DFT results

TiNbAl2 [P4/mmm], neutral Nb vacancy, 32-atom cell
functional: r²SCAN
density of states within about 0.4 eV of the Fermi energy: 0.589 states/eV per atom

ZrInAgTe3 [P-1, no. 2], P at the Te position (3-fold site), 1-in-18 replacement
functional: LDA
remark: doubtful: it includes the strain energy of another functional's geometry
substitution energy: 0.49 eV

Mn2ZrLiSe6 [P-3m1, no. 164], neutral Li-on-Mn antisite, 30-atom host supercell
functional: HSE12s
net spin magnetisation per cell: 15 Bohr magnetons
largest single-site spin moment (m_max): 4.272 Bohr magnetons

CaSrSi4 [I-4m2, no. 119]
functional: r2SCAN+SOC
density of states within about 0.2 eV of the Fermi energy: 0.258 states/eV per atom